Computed values

Compound & Space group & Case & Method & Remark & Result \\
\hline
PtPd9Bi2 & P4/mmm & Ni substituting for Pd (site 2 of 4), 1 in 18 & HSE06 hybrid DFT & - & substitution energy 0.9 eV \\
ZnMgSr$_{4}$SbAs$_{3}$ & #8 & - & MACE-MPA-0+D3(BJ) (machine-learned potential) & - & transverse speed of sound in a polycrystal 2.205 km/s; elastic Debye temperature 240.2 K \\
IrLaCaSr$_{2}$ & #123 & - & DFT (PBEsol) & - & density of states within about 0.4 eV of the Fermi level 0.770 states/eV per atom \\
InAgLi$_{2}$Cl$_{6}$ & #146 & neutral lithium vacancy ($\mathrm{V_{Li}}$) (site 1 of 2), pure-element reservoirs, 30-atom supercell & r2SCAN meta-GGA & - & formation energy 4.3 eV \\
Fe4CoPt2Ni & P4mm & (110) surface, 9.4 Å film & r2SCAN meta-GGA & doubtful & spin polarisation near the Fermi level -56.68 % \\
Co$_{2}$RuLa & #160 & - & r2SCAN+rVV10 & doubtful: it includes the strain energy of another functional's geometry & formation energy 0.0 eV/atom \\
Y$_{3}$NO$_{3}$ & #166 & neutral yttrium vacancy ($\mathrm{V_{Y}}$) (next to 2 N and 4 O), 28-atom supercell & DFT (PBEsol) & doubtful: the moment doesn't fit the electron count, so bands are partly filled on this k-mesh & calculated widest gap near the Fermi level 2.100 eV; calculated gap between filled and empty levels 0.000 eV \\
CaRhCoP2 & I-4m2 & (100) surface, 3.9 Å film & HSE06 hybrid DFT & - & calculated band gap 0.0 eV \\
Sn$_{2}$Hg$_{2}$RbCs$_{3}$ & #6 & - & HSEsol & - & calculated widest gap near the Fermi level 0.689 eV; calculated gap between filled and empty levels 0.689 eV \\
IrMgP & #189 & arsenic atom occupying a phosphorus lattice site ($\mathrm{As_{P}}$) (next to 3 Ir and 6 Mg), dopant: As, 16.7% & r2SCAN meta-GGA & - & density of states within about 0.4 eV of the Fermi level 0.246 states/eV per atom \\
PdCaBN & #129 & - & DFT (PBEsol) & - & volume 13 Å³/atom \\
MoSc$_{3}$N$_{4}$ & #13 & - & DFT (PBEsol) & - & bulk modulus 250 GPa \\